Calculated properties

PET-OMat-S (machine-learned potential) run on CuAgSn (space group P4/nmm) finished: formation energy = 0.1 eV per atom
PET-OMat-S (machine-learned potential) run on Cd2 Hg2 S3 Te1 (space group Pc) finished: formation energy = -0.4 eV per atom
rSCAN run on Cs3 K1 Mo1 O8 W1 (space group P3m1) (remark: doubtful: it includes the strain energy of another functional's geometry) finished: formation energy = -2.3 eV per atom
BLYP run on Hf1 In1 Nb3 Pt1 (space group P1) (remark: doubtful: it includes the strain energy of another functional's geometry) finished: formation energy = -0.2 eV per atom
BEEF-vdW run on La1 N1 Ni1 (space group P42/mmc) finished: formation energy = -0.8 eV per atom
HSE06 hybrid DFT run on Sn4SiGe3 (space group Pmm2) finished: formation energy = 0.1 eV per atom
PBEsol+D3(BJ) run on As1 Cs4 Na2 P1 (space group P-6m2) (remark: doubtful: it includes the strain energy of another functional's geometry) finished: formation energy = -0.5 eV per atom
vdW-DF3-opt2 run on Al1 Ga1 P1 Sb1 (space group P3m1) finished: formation energy = -0.3 eV per atom
HSE06 hybrid DFT run on Hf2 Ru1 Zn1 (space group P4/mmm) finished: formation energy = -0.6 eV per atom
r2SCAN meta-GGA run on K1 Nb1 S2 (space group P63/mmc) finished: formation energy = -1.4 eV per atom
BEEF-vdW run on Al1 Cu2 In1 Pd2 Ti2 (space group P-4m2) finished: formation energy = -0.4 eV per atom
DFT (PBEsol) run on KBaGaO3 (space group C2/m) finished: formation energy = -2.0 eV per atom
HSE06 hybrid DFT run on ε-tantalum nitride (space group P-62m) finished: formation energy = -1.3 eV per atom; vs lab value: TaN (hexagonal): formation enthalpy -251 kJ/mol (298 K)
r2SCAN meta-GGA run on Fr2AgBiBr6 (space group Fm-3m) finished: formation energy = -1.4 eV per atom
DFT (PBEsol) run on Li1 Na1 O4 Se1 (space group F-43m) finished: formation energy = -1.3 eV per atom
HSE06 hybrid DFT run on Ru2Al3 (space group P-3m1) finished: formation energy = -0.6 eV per atom